According to r2SCAN+rVV10, a neutral Fe vacancy in FeIr6Pt (P4/mmm) (32-atom cell) has a density of states N(E) averaged over approximately EF ± 0.4 eV of 1.084 states/eV per atom, a near-EF spin polarization of 10.40 % and a maximum atom-resolved spin moment of 3.178 μB.
At the r²SCAN level, ordered V6Al0.5Ga0.5N (R-3, no. 148) shows a density of states N(E) averaged over approximately EF ± 0.4 eV of 0.852 states/eV per atom and an enthalpy of mixing ΔH_mix from the R-3 end members V6GaN and V6AlN of -1.828 meV/atom.
According to PBEsol, SrCuNiP2 (I-4m2, no. 119) has a density of states N(E) averaged over approximately EF ± 0.4 eV of 0.315 states/eV per atom.
At the mBEEF level, the In_{Ag} defect in AgCu8 (I4/mmm, no. 139) (1/5 substitution) shows a density of states N(E) averaged over approximately EF ± 0.4 eV of 0.284 states/eV per atom.
At the mBEEF level, Nb2AlC MAX phase shows a density of states N(E) averaged over approximately EF ± 0.4 eV of 0.347 states/eV per atom.
According to HISS, Sc5Ni2Sn (Fmmm) has a density of states N(E) averaged over approximately EF ± 0.4 eV of 0.753 states/eV per atom.
According to HISS, Sn substituting for Ga in Y3Pd4Ga4 (C2/m) (1 in 12) has a density of states N(E) averaged over approximately EF ± 0.4 eV of 0.417 states/eV per atom.
At the r2SCAN+SOC level, the S_{Te} defect in Nb2Te (P4/nmm, no. 129) (1/8 substitution) shows a density of states N(E) averaged over approximately EF ± 0.4 eV of 0.590 states/eV per atom.